Calculated properties

ThAsS [P4/nmm], (101) surface, 3.6 Å film; SG4; work function 3.65 eV
MnCo₅(110) surface [P4/mmm], film 3.4 angstroms in thickness; HSE06 (remark: doubtful); work function 3.92 eV
Pt₂Sn₃(101̄1) surface [R3̄c], film 8.3 angstroms in thickness; HSE06; work function 4.39 eV
Ru₃CoNi₂(010) surface [Cm], film 7.8 angstroms in thickness; BEEF-vdW; work function 4.73 eV
ordered Mg₂In₂.₅Ga₀.₅, (001) slab, around 14 Å in thickness, indices relative to the ordered structure's axes, outermost In exchanged for Pb; LDA; work function 4.05 eV
Ni3Fe [P63/mmc], (0001) surface, 4.0 Å film; r2SCAN+rVV10; work function 5.04 eV
XA-type Fe₂CoSi(110) surface, film 7.8 angstroms in thickness; r²SCAN; work function 4.78 eV
LaH₂Cl, neutral lanthanum monovacancy (V_La) in a sheet, 72-site supercell; r2SCAN+D3(BJ) (remark: doubtful: the cell's symmetry or starting geometry may have kept it from a lower structure); work function 5.10 eV
beta-molybdenum monoboride(100) surface [Cmcm], film 6.3 angstroms in thickness; vdW-DF3-opt2; work function 4.67 eV
Y₃PTe₂, (101̄0) slab, around 11 Å in thickness, indices relative to the ordered structure's axes, outermost Te exchanged for Se; MVS; work function 3.34 eV
Hf₂ZrC₂N(112̄0) surface [P3m1], film 6.5 angstroms in thickness; LDA; work function 3.10 eV
Zr₃Ta₂C₅(100) surface [C2/m], film 4.7 angstroms in thickness; HSE06; work function 4.80 eV
VNiGe(010) surface [P2₁/m], film 10.1 angstroms in thickness; LDA; work function 4.83 eV
zirconium disulphide, chlorine substituting for sulfur (Cl_S) in a sheet, 1/24 substitution; GAM (remark: doubtful); work function 5.05 eV
TiTaSb(001) surface [I4/mmm], film 14.3 angstroms in thickness; r²SCAN; work function 3.53 eV
Zr₃In₂Al(110) surface [P4/mmm], film 8.7 angstroms in thickness; PBEsol; work function 3.90 eV
W₂Pt₃Pd(110) surface [Pmm2], film 4.5 angstroms in thickness; mBEEF; work function 5.25 eV
NbO-type tungsten mononitride(110) surface, film 9.6 angstroms in thickness; rMS-RPBEl; work function 3.38 eV [measured: WN (phase not stated): work function = 5 eV]
CaScSe₂(101̄0) surface [R3̄m], film 6.8 angstroms in thickness; HSE06; work function 3.73 eV
FePd5, (010) film, about 11 Å thick, with Cu for the outermost Pd; HSE06; work function 4.11 eV
LuCo₂Ge₂(100) surface [I4/mmm], film 5.8 angstroms in thickness; LDA; work function 4.53 eV
YPtPdIn(110) surface [F4̄3m], film 7.1 angstroms in thickness; TM; work function 3.78 eV
Hf2TaS5Te [Cm], sheet, 2 layers; r2SCAN+D3(BJ)+SOC (remark: doubtful); work function 4.85 eV
Heusler ZrNi2In [Fm-3m], (110) surface, 8.8 Å film; r²SCAN; work function 4.01 eV